{"compound": "Li5Sn2Bi", "space_group": "P4/mmm, No. 123", "method": "r2SCAN+rVV10", "Ep,mid/Ep,max of the three principal plasma energies": 1, "fraction of incident solar radiation absorbed by a flat surface [%]": 36, "visible light transmittance of a film 10 nm thick [%]": 35, "plasmonic quality factor −ε1/ε2 at 1550 nm": 1.48, "R(1550 nm) [%]": 79, "1550 nm reflectivity contrast between light polarizations [points]": 23}
{"compound": "Pd4Cu2S", "space_group": "P4/mmm, No. 123", "method": "r²SCAN", "Ep,mid/Ep,max of the three principal plasma energies": 0.83, "fraction of incident solar radiation absorbed by a flat surface [%]": 38, "visible light transmittance of a film 10 nm thick [%]": 24, "plasmonic quality factor −ε1/ε2 at 633 nm": 0.40, "R(633 nm) [%]": 65, "633 nm reflectivity contrast between light polarizations [points]": 4}
{"compound": "Li2MgGa", "space_group": "R-3m", "method": "r²SCAN", "Ep,mid/Ep,max of the three principal plasma energies": 0.99, "fraction of incident solar radiation absorbed by a flat surface [%]": 38, "visible light transmittance of a film 10 nm thick [%]": 26, "plasmonic quality factor −ε1/ε2 at 633 nm": 0.09, "R(633 nm) [%]": 46, "633 nm reflectivity contrast between light polarizations [points]": 31}
{"compound": "shandite-type Pd3Pb2S2", "method": "r²SCAN", "Ep,mid/Ep,max of the three principal plasma energies": 0.78, "fraction of incident solar radiation absorbed by a flat surface [%]": 49, "visible light transmittance of a film 10 nm thick [%]": 29, "plasmonic quality factor −ε1/ε2 at 633 nm": 0.00, "R(633 nm) [%]": 48, "633 nm reflectivity contrast between light polarizations [points]": 6}
{"compound": "CoGa2", "space_group": "Fm-3m, No. 225", "method": "r²SCAN", "Ep,mid/Ep,max of the three principal plasma energies": 1, "fraction of incident solar radiation absorbed by a flat surface [%]": 34, "visible light transmittance of a film 10 nm thick [%]": 31, "plasmonic quality factor −ε1/ε2 at 555 nm": 0.12, "R(555 nm) [%]": 49, "555 nm reflectivity contrast between light polarizations [points]": 1}
{"compound": "TiTaN2", "space_group": "P63/mmc, No. 194", "method": "r2SCAN+rVV10", "Ep,mid/Ep,max of the three principal plasma energies": 0.76, "fraction of incident solar radiation absorbed by a flat surface [%]": 44, "visible light transmittance of a film 10 nm thick [%]": 25, "plasmonic quality factor −ε1/ε2 at 633 nm": 0.00, "R(633 nm) [%]": 52, "633 nm reflectivity contrast between light polarizations [points]": 4}
{"compound": "Pd2Ga", "space_group": "Pnma, No. 62", "method": "r²SCAN", "Ep,mid/Ep,max of the three principal plasma energies": 0.89, "fraction of incident solar radiation absorbed by a flat surface [%]": 37, "visible light transmittance of a film 10 nm thick [%]": 27, "plasmonic quality factor −ε1/ε2 at 300 nm": 0.01, "R(300 nm) [%]": 36, "300 nm reflectivity contrast between light polarizations [points]": 5}
{"compound": "MgIn", "space_group": "Fd-3m, No. 227", "method": "r²SCAN", "Ep,mid/Ep,max of the three principal plasma energies": 1, "fraction of incident solar radiation absorbed by a flat surface [%]": 12, "visible light transmittance of a film 10 nm thick [%]": 18, "plasmonic quality factor −ε1/ε2 at 633 nm": 1.98, "R(633 nm) [%]": 86, "633 nm reflectivity contrast between light polarizations [points]": 0}
{"compound": "In2Pb2Bi2Te", "space_group": "R-3m, No. 166", "method": "r²SCAN", "Ep,mid/Ep,max of the three principal plasma energies": 1, "fraction of incident solar radiation absorbed by a flat surface [%]": 28, "visible light transmittance of a film 10 nm thick [%]": 11, "plasmonic quality factor −ε1/ε2 at 350 nm": 2.14, "R(350 nm) [%]": 79, "350 nm reflectivity contrast between light polarizations [points]": 0}
{"compound": "CoMn2N3", "space_group": "Imm2, No. 44", "method": "r²SCAN", "Ep,mid/Ep,max of the three principal plasma energies": 0.86, "fraction of incident solar radiation absorbed by a flat surface [%]": 48, "visible light transmittance of a film 10 nm thick [%]": 26, "plasmonic quality factor −ε1/ε2 at 633 nm": 0.00, "R(633 nm) [%]": 48, "633 nm reflectivity contrast between light polarizations [points]": 2}
{"compound": "GaAl2", "space_group": "P4/nmm, No. 129", "method": "r2SCAN+rVV10", "Ep,mid/Ep,max of the three principal plasma energies": 1, "fraction of incident solar radiation absorbed by a flat surface [%]": 8, "visible light transmittance of a film 10 nm thick [%]": 7, "plasmonic quality factor −ε1/ε2 at 633 nm": 2.46, "R(633 nm) [%]": 91, "633 nm reflectivity contrast between light polarizations [points]": 1}